compound & symmetry & system & theory & remark & result \\
\hline
TiMoAl6 & P4/mmm, no. 123 & - & PBEsol & - & density of electronic states g(E) within roughly 0.4 eV on either side of the Fermi level 0.390 states/eV per atom \\
BaCuZn2 & R3m & - & PET-OMat-S (machine-learned potential) & - & second-order elastic constant C44 5.15 GPa; Hill-averaged Poisson ratio 0.347 \\
Au5Sn & R32, no. 155 & In atom occupying an Au lattice site (In_Au) (next to 10 Au and 2 Sn), 1 out of 20 & r²SCAN & doubtful: the k-mesh, or the interpolation on it, may be too coarse & lattice parameter a 5.180 angstrom; cell length c 14.41 angstrom \\
MgPd6Zn5 & Cmmm & neutral Zn vacancy (site 2 of 3), 36-atom cell, from the pure elements & HSE06 & doubtful: it includes the strain energy of another functional's geometry & defect formation energy 1.75 eV \\
Pd2Au2Bi & P4/mbm & Ni substituting for Au, 1 in 12 & HSE06 & doubtful & net spin magnetic moment per cell 1 μB; highest spin moment of any atom 0.996 μB \\
Sc4Ga3Ge & Pmm2 & neutral Ge-on-Sc antisite (next to 6 Ga and 1 Ge), 32-atom cell, from the pure elements & LDA & doubtful: it includes the strain energy of another functional's geometry & defect formation energy 2.34 eV \\
KCaSbI6 & P312, no. 149 & (11-20) face, 11.8 Å thick film & HSE06 & - & mean NN distance 3.024 angstrom; slab thickness between the outermost nuclei 11.20 angstrom; minimum nearest-neighbour distance 2.822 angstrom \\
MoVS3Se & Cm & sheet, 2 layers & LDA & doubtful & electron work function 6.12 eV \\
ordered InTe0.25S0.75 & Pm, no. 6 & Sb atom occupying a Te lattice site (Sb_Te), 1 out of 4 & r²SCAN & - & lattice parameter a 4.763 angstrom; lattice parameter b 4.092 angstrom; cell length c 10.97 angstrom; mean distance between the dopant and its 3 nearest neighbours 2.826 angstrom; volumetric strain based on volume per atom -2.152 % \\
CaCuW2O8 & P-1 & P substituting for O (site 4 of 4), 1 in 32 & HSE06 & doubtful: it includes the strain energy of another functional's geometry & ΔE_sub 5.42 eV \\
Zn2SbPI2 & Pm & - & LDA & - & volume 28.5 Å³ per atom \\
Bi3InSe6 & Cmc2_1, no. 36 & (110) face, 8.9 Å thick film & HSE06 & - & computed direct gap E_g,dir 2.202 eV \\
Zr2TiPdTe8 & Pm & - & r²SCAN+rVV10 & - & density of electronic states g(E) within roughly 0.4 eV on either side of the Fermi level 0.435 states/eV per atom \\
Mg2SiO4 & Fd-3m & Ir substituting for Si, 1 in 4 & LDA & - & net spin magnetic moment per cell 1 μB; highest spin moment of any atom 0.605 μB \\
ordered CdSe0.75Te0.25 & R3m, no. 160 & (11-20) face, 8.7 Å thick film & r²SCAN & - & ionization energy 5.85 eV \\
Rh3Cu7 & C2/m, no. 12 & (110) face, 14.1 Å thick film & HISS & - & electron work function 4.62 eV \\
CaLaCo4 & F-43m, no. 216 & neutral La on the Ca site (La_Ca), supercell of 24 atoms & r²SCAN+rVV10 & - & density of electronic states g(E) within roughly 0.4 eV on either side of the Fermi level 0.896 states/eV per atom; spin polarisation in the vicinity of the Fermi level -60.99 %; net spin magnetic moment per cell 17.64 μB; highest spin moment of any atom 1.590 μB \\
Ga5PSb4 & I-4 & neutral Sb-on-P antisite, 40-atom cell, from the pure elements & PBEsol & - & defect formation energy 0.58 eV \\
MgLa2Pt3Sn4 & P-4m2 & neutral Pt vacancy (4-fold site), 30-atom cell & r²SCAN & - & average outward displacement of the defect's nearest neighbors 0.040 angstrom; largest displacement of a host atom 0.062 angstrom \\
ordered AlAs0.5Sb0.5 & Pm, no. 6 & neutral Al interstitial (Al_i), pure-element reservoirs, 24-atom supercell & PET-OMAD-S (machine-learned potential) & - & defect formation energy 1.83 eV \\
Ru3Ir2Ni & P3m1, no. 156 & - & PBEsol & - & density of electronic states g(E) within roughly 0.2 eV on either side of the Fermi level 1.059 states/eV per atom; isotropic shear modulus μ (Hill approximation) 160.8 GPa; E_VRH 416.1 GPa; second-order elastic constant C11 602.9 GPa; second-order elastic constant C12 210.4 GPa; second-order elastic constant C13 201.5 GPa \\
Y3MoC3 & Cmcm, no. 63 & - & PBEsol & - & enthalpy of formation -0.37 eV per atom \\
GaAlNP & P3m1, no. 156 & (11-20) face, 7.0 Å thick film & PBEsol+D3(BJ) & doubtful: it includes the strain energy of another functional's geometry & specific surface energy 0.87 J/m^2 \\
ordered Sc0.5Ga0.5N & R-3m, no. 166 & (10-10) face, 5.4 Å thick film & GAM & - & ionization energy 3.44 eV \\